First-principles data

formula; system; method; remark; log10[uptake rate on Cu(111) / uptake rate on SiO2] at 150 °C; log10[uptake rate on Cu(111) / uptake rate on SiO2] at 250 °C; log10[uptake rate on Cu(111) / uptake rate on SiO2] at 350 °C
Cu(111) (clean) vs. a-SiO2 (4.1 OH nm⁻²); "initial uptake of HfI4 after the inhibitor trimethoxy(propyl)silane (100 Pa; a full layer wherever it stays), precursor at 10 Pa"; transition-state theory on optB88-vdW//r2SCAN+rVV10 (no better than guessing on published processes); "r2SCAN+rVV10 missed its lab check on sticking probabilities; first steps on ideal surfaces, not a film's selectivity; one patch of a glass that a learned potential made; the reference surface relaxed to a lower form; the slab has a lower form; this approach missed its lab check on selectivity; uptake on Cu(111) may be too high"; 0.0; 16.9; 14.2